Q: What does r2SCAN+rVV10 give for CsHfReN4 (R-3m)?
A: The heat of formation is -0.80 eV atom⁻¹.

Q: What does r2SCAN give for Nb₁₁VB₂₃H (P1)?
A: The heat of formation is -0.72 eV atom⁻¹.

Q: What does r2SCAN give for the (0001) surface of Zn8I2O15 (P-31m) (remark: may be polar)?
A: The surface energy γ is 1.69 J/m2.

Task: estimate the HSE06 with spin-orbit coupling result for Li2TaNbO4 (Amm2).
Answer: ΔE_g (smallest vertical gap minus band gap, HSE06 with SOC) 0.00 eV and SOC-induced band gap narrowing (HSE06) 0.11 eV

Q: What does HSE06+D3 give for AgCu2SbS4 (I-4)?
A: The volume is 20.1 Å3/atom.

Q: What does r2SCAN+rVV10 give for NaAgSc₂O₄ (P2/m)?
A: The volume is 12.0 Å3/atom.

Task: estimate the HSE06 result for LiBa₂Mg₂Al₅N₈ (P1̄).
Answer: calculated band gap with SOC 3.58 eV, density ρ 4.29 g/cm^3 and energy above the convex hull of competing phases 6 meV/atom

Task: estimate the PBEsol result for CaLaAlSi (Amm2).
Answer: magnetization M 0.00 μB/atom